When scandium tin oxide (Sc<sub>2</sub>SnO<sub>4</sub>) (Pnma) is calculated with an independent-particle absorption spectrum (r2SCAN, shifted to HSE06's gap) (remark: by direct transitions alone, 0.11 eV above the indirect gap), the E(α = 1 μm⁻¹) is 3.17 eV.

We ran r2SCAN with independent particles and HSE06's gap, where absorption reaches 1 per μm on Be<sub>4</sub>Si<sub>11</sub>H<sub>21</sub> (P-1) (remark: by direct transitions alone, 0.34 eV above the indirect gap) and found that its E(α = 1 μm⁻¹) is 3.46 eV.

We ran r2SCAN+U with independent particles and r2SCAN+U's gap, where absorption reaches 1 per μm on vanadium oxide (V<sub>2</sub>O<sub>3</sub>) (Ibca) and found that its E(α = 1 μm⁻¹) is 1.21 eV.

When SiP6SeCl2 (P21/c) (gap: HSE06, wavelength: 589, thickness: 500) is calculated with r2SCAN with independent particles and HSE06's gap, where absorption reaches 1 per μm, the E(α = 1 μm⁻¹) is 0.91 eV.

We ran an independent-particle absorption spectrum (r2SCAN, shifted to HSE06's gap) on SrSb<sub>2</sub>Te<sub>10</sub> (C222<sub>1</sub>) (remark: by direct transitions alone, 0.06 eV above the indirect gap) and found that its E(α = 1 μm⁻¹) is 1.00 eV.

When CsYP2Se6 (P312) is calculated with an independent-particle absorption spectrum (r2SCAN+rVV10, shifted to HSE06's gap) (remark: by direct transitions alone, 0.28 eV above the indirect gap), the E(α = 1 μm⁻¹) is 3.42 eV.

When zircon-type NbBO<sub>4</sub> (gap: HSE06, wavelength: 400, thickness: 500) is calculated with r2SCAN with independent particles and HSE06's gap, where absorption reaches 1 per μm (remark: by direct transitions alone, 0.21 eV above the indirect gap), the E(α = 1 μm⁻¹) is 4.45 eV.

We ran r2SCAN+rVV10 with independent particles and HSE06's gap, where absorption reaches 1 per μm on NbO2Br (Pnma) (remark: by direct transitions alone, 0.26 eV above the indirect gap) and found that its E(α = 1 μm⁻¹) is 2.98 eV.

When thallium magnesium niobium oxide (Tl<sub>4</sub>MgNb<sub>2</sub>O<sub>8</sub>) (P-31m) is calculated with r2SCAN with independent particles and HSE06's gap, where absorption reaches 1 per μm (remark: by direct transitions alone, 0.28 eV above the indirect gap), the E(α = 1 μm⁻¹) is 3.48 eV.

When Mg<sub>2</sub>AsI<sub>6</sub>F (P-1) is calculated with r2SCAN with independent particles and HSE06's gap, where absorption reaches 1 per μm (remark: by direct transitions alone, 0.04 eV above the indirect gap), the E(α = 1 μm⁻¹) is 3.25 eV.

When Cd<sub>17</sub>Ge<sub>2</sub>Te<sub>17</sub> (Pmm2) (gap: HSE06, wavelength: 589, thickness: 500) is calculated with r2SCAN+rVV10 with independent particles and HSE06's gap, where absorption reaches 1 per μm, the E(α = 1 μm⁻¹) is 1.13 eV.

We ran r2SCAN with independent particles and HSE06's gap, where absorption reaches 1 per μm on ordered Ga<sub>0.5</sub>Al<sub>0.5</sub>N (Pmc2<sub>1</sub>) (gap: HSE06, wavelength: 589, thickness: 500) and found that its E(α = 1 μm⁻¹) is 4.40 eV.

When Ta<sub>2</sub>YCaO<sub>3</sub>N<sub>3</sub> (R3) (gap: G0W0, wavelength: 589, thickness: 500) is calculated with r2SCAN with independent particles and G0W0's gap, where absorption reaches 1 per μm (remark: by direct transitions alone, 0.11 eV above the indirect gap), the E(α = 1 μm⁻¹) is 3.36 eV.

We ran r2SCAN with independent particles and HSE06's gap, where absorption reaches 1 per μm on MoB<sub>2</sub>O<sub>6</sub> (C2) (gap: HSE06, wavelength: 589, thickness: 500) and found that its E(α = 1 μm⁻¹) is 5.96 eV.

We ran r2SCAN with independent particles and HSE06's gap, where absorption reaches 1 per μm on Si<sub>3</sub>As<sub>11</sub> (Pm) (gap: HSE06, wavelength: 589, thickness: 500) (remark: by direct transitions alone, 0.22 eV above the indirect gap) and found that its E(α = 1 μm⁻¹) is 1.14 eV.

When iron osmium oxide (FeOsO<sub>4</sub>) (I4<sub>1</sub>md) is calculated with r2SCAN+U with independent particles and r2SCAN+U's gap, where absorption reaches 1 per μm (remark: by direct transitions alone, 0.48 eV above the indirect gap), the E(α = 1 μm⁻¹) is 0.63 eV.